{"compound": "SnFrBr3", "space_group": "Pm-3m", "method": "PBEsol", "bulk modulus [GPa]": 23}
{"compound": "Sn2Ni2Cu3Ag", "space_group": "R-3m", "system": "(11-20) slab, 10.7 Å film", "method": "LDA", "theoretical band gap [eV]": 0.00}